DFT results

gaseous PbF4⁺, doublet, cation of: lead tetrafluoride; ωB97X-D3(BJ); shortest Pb–F bond length (central atom to ligand): 1.917 Å; longest Pb–F distance from the central atom to a ligand: 2.082 Å; smallest ∠(F–Pb–F): 57 deg; ∠(F–Pb–F)_max: 138 deg